{"compound": "SrW2Si2C", "space_group": "P4/mmm", "method": "GGA-PBEsol", "bulk modulus B0 [GPa]": 166}
{"compound": "Al5 Sr2 Zn3", "space_group": "P4̄m2, No. 115", "method": "r2SCAN+rVV10", "ΔEf [eV per atom]": -0.28}
{"compound": "Ga1 Nb5", "space_group": "P2/m, No. 10", "method": "optB88-vdW", "calculated band gap Eg [eV]": 0.00}
{"compound": "Ag4 Cs1 K1 Rb2 S4", "space_group": "C2/m, No. 12", "system": "+2% biaxial strain in the (100) plane", "method": "HSE", "maximum distance from S to its first-shell neighbors [Å]": 2.623, "strain along the (100) plane normal [%]": -1.329}
{"compound": "Cd1 Pb5 S2 Se4", "space_group": "P1, No. 1", "system": "on the lattice of CdHg5S2Se4", "method": "TASK", "calculated lowest direct bandgap [eV]": 1.245}
{"compound": "Rh1 Sn1 Ta1", "space_group": "F4̄3m, No. 216", "system": "+4.5% biaxial strain in the (001) plane", "method": "GLLB-SC", "calculated band gap Eg [eV]": 1.11}
{"compound": "CsZnBiF6", "space_group": "P312", "method": "HISS", "conduction-band effective mass [mₑ]": 1.01}
{"compound": "NbRu3Co2", "space_group": "P-6m2", "method": "r2SCAN+rVV10", "calculated band gap Eg [eV]": 0.00}
{"compound": "Ag1 Cu4 Li5", "space_group": "Cmmm, No. 65", "system": "-2.25% uniaxial strain along [100], other dimensions held", "method": "r²SCAN", "density of states within about 0.2 eV of the Fermi energy [states/eV per atom]": 0.291, "applied uniaxial stress (σ > 0 for tension) [GPa]": -2.073}
{"compound": "Ge1 Pb2 Si5", "space_group": "P3m1, No. 156", "method": "HSE", "calculated band gap Eg [eV]": 0.00}
{"compound": "Pd1 Ru1 Si2", "space_group": "P4/mmm, No. 123", "method": "rSCAN", "density of states within about 0.2 eV of the Fermi energy [states/eV per atom]": 0.403, "average Fermi velocity [10⁵ m/s]": 5.509}
{"compound": "Ga2TeSe", "space_group": "Pm", "method": "MS-B86bl", "conduction-band effective mass [mₑ]": 0.10}
{"compound": "Ge1 Pt3 Si1", "space_group": "Cmcm, No. 63", "method": "HISS", "volume per atom [Å3/atom]": 15.3}
{"compound": "Fe4 Mn1 Sc1", "space_group": "F4̄3m, No. 216", "method": "GAM", "ΔEf [eV per atom]": 0.03}
{"compound": "Ta2NbPd6Al3", "space_group": "Cmmm", "method": "GGA-PBEsol", "volume per atom [Å3/atom]": 14.9}
{"compound": "BaCaW2S8", "space_group": "I-4", "method": "SevenNet-0+D3(BJ) (machine-learned potential)", "Voigt–Reuss–Hill shear modulus [GPa]": 5.46, "Hill Young's modulus EH [GPa]": 15.67, "max. Γ phonon freq. (computed cell) [1/cm]": 471.1, "isotropic Poisson ratio (VRH)": 0.434}